Simulation summary

Pca2_1 Hf0.5Zr0.5O2 (011) slab in vacuum (8 cation layers), 3 NH3 adsorbed for every 37 Å² of each face, alternately stacked Hf and Zr planes, polar direction parallel to c; LDA on r²SCAN+rVV10 geometries (remark: not checked against measurements; includes the effect of the field from its faces' net charge; rough, as the bare film leaves this phase); E_ads per NH3 on the clean slab (negative if exothermic) -1.057 eV
t-ZrO2 (110) slab in vacuum (P42/nmc, 2 cation layers), indexed with a = 3.6 Å, b = 3.6 Å, c = 5.2 Å, coverage of 2 H2O per 26 Å² on each surface; r²SCAN on r²SCAN+rVV10 geometries (remark: the same calculation in r2SCAN+rVV10 missed its lab check; the bare film was held to its symmetry); E_ads per H2O on the clean slab (negative if exothermic) -2.425 eV
t-HfO2 (001) slab in vacuum (P42/nmc, 6 cation layers), indexed with a = 3.6 Å, b = 3.6 Å, c = 5.2 Å, coverage of 3 H2O per 25 Å² on each surface; LDA on r²SCAN+rVV10 geometries (remark: the same calculation in r2SCAN+rVV10 missed its lab check; the film left that phase as it relaxed, and what it became depends on the search); E_ads per H2O on the clean slab (negative if exothermic) -1.629 eV